First-principles data

Formula	System	Functional	Remark	A_iso(¹¹⁵In) [MHz]	Principal ¹¹⁵In hyperfine coupling constant of least magnitude [MHz]	¹¹⁵In hyperfine interaction along the principal axis of second-strongest coupling [MHz]	¹¹⁵In HFCC (largest-magnitude principal component) [MHz]
amorphous InGaZnO4	In atom (neighbours O at 2.13, 2.14, 2.15, 2.16 and 2.25 Å; nearest metal In at 3.18 Å; 4.89 Å from the defect) at an O vacancy with one H 2.7 Å away (charge 0; as H on metal; the missing O was bonded to 1 In, 1 Ga and 1 Zn; the metals nearest to the vacant site are In at 2.0 Å, Zn at 2.1 Å, Zn at 2.3 Å, Zn at 3.1 Å and In at 3.2 Å)	HSE06 on r²SCAN geometries	not checked against measurements; a learned potential made the glass; the structure isn't a minimum in HSE06; it may ionize in a larger cell; this method's Ga and In couplings were 30 to 70% too small in two measured radicals; the isotropic part lacks core polarization; this form is never the stable one in HSE06	263	259	259	271